DFT results

Task: estimate the r2SCAN meta-GGA result for an O vacancy with one H 2.9 Å away (charge 0; as H on metal; the missing O was bonded to 3 Ga; the metals nearest to the vacant site are Ga at 1.4 Å, Ga at 1.8 Å, Ga at 2.6 Å, Ga at 3.4 Å and Ga at 3.5 Å) in am-Ga2O3 (remark: not checked against measurements; a learned potential made the glass; this form is never the stable one in HSE06).
Answer: standard deviation σ of the entire In, Ga and H hyperfine pattern in ESR 87.4 mT, standard deviation σ of the entire In, Ga and H hyperfine pattern in ESR after removing the nucleus with the largest contribution 14.1 mT and spin delocalization (participation ratio, fraction of the ~180-atom cell) 0.033

Task: estimate the r2SCAN meta-GGA result for an O vacancy holding one H (charge 0; as H on metal; the missing O was bonded to 1 Ga and 3 Zn; nearest metals Zn at 1.7 Å, Zn at 2.0 Å, Zn at 2.1 Å, Ga at 2.2 Å and Zn at 3.3 Å) in non-crystalline Ga-Zn oxide of metal composition Ga:Zn = 1:2 (remark: not checked against measurements; a learned potential made the glass; this form is never the stable one in HSE06).
Answer: standard deviation σ of the entire In, Ga and H hyperfine pattern in ESR 23.6 mT, standard deviation σ of the entire In, Ga and H hyperfine pattern in ESR after removing the nucleus with the largest contribution 2.7 mT and spin delocalization (participation ratio, fraction of the ~160-atom cell) 0.077

Q: What does r2SCAN meta-GGA give for an O vacancy with one H 3.1 Å away (charge 0; as H on metal; the missing O was bonded to 2 In and 2 Ga; the metals nearest to the vacant site are Zn at 2.2 Å, In at 2.2 Å, In at 2.3 Å, In at 2.5 Å and Ga at 3.6 Å) in amorphous phase of In-Ga-Zn-O with 3:2:1 cation stoichiometry (remark: not checked against measurements; a learned potential made the glass; it may ionize in a larger cell; this form is never the stable one in HSE06)?
A: The standard deviation σ of the entire In, Ga and H hyperfine pattern in ESR is 339.0 mT, the standard deviation σ of the entire In, Ga and H hyperfine pattern in ESR after removing the nucleus with the largest contribution is 58.4 mT and the spin delocalization (participation ratio, fraction of the ~170-atom cell) is 0.074.

Q: What does HSE06 on r2SCAN geometries give for an O vacancy holding one H (charge 0; as H on metal; the missing O was bonded to 2 In and 2 Zn; nearest metals In at 2.0 Å, Zn at 2.2 Å, Zn at 2.2 Å, In at 2.2 Å and Ga at 2.7 Å) in a-InGaZnO4 at a low density of 5.24 g/cm³ (remark: not checked against measurements; a learned potential made the glass; it may ionize in a larger cell; this form is never the stable one in HSE06)?
A: The standard deviation σ of the entire In, Ga and H hyperfine pattern in ESR is 66.8 mT, the standard deviation σ of the entire In, Ga and H hyperfine pattern in ESR after removing the nucleus with the largest contribution is 20.0 mT and the spin delocalization (participation ratio, fraction of the ~170-atom cell) is 0.039.